GeBi4Te7 (P-3m1) (at 4 GPa) was studied in r²SCAN+rVV10, where its average volume per atom equals 30.6 Å³ per atom.